| compound | case | theory | remark | C_Q(⁷¹Ga) [MHz] | electric field gradient asymmetry parameter |
|---|---|---|---|---|---|
| low-density amorphous InGaZnO₄ (4.75 g/cm³) | Ga atom (neighbours O at 1.82, 1.82, 1.85 and 1.90 Å; nearest metal Zn at 3.25 Å; 3.27 Å from the defect) at interstitial H (charge +1; as a hydroxyl; nearest metals Ga at 2.5 Å, Ga at 2.7 Å, In at 2.8 Å, Ga at 3.3 Å and Ga at 3.9 Å) | LAK on r²SCAN geometries | such values missed their lab check; a learned potential made the glass; includes a lasting rearrangement of the glass | 13.2 | 0.65 |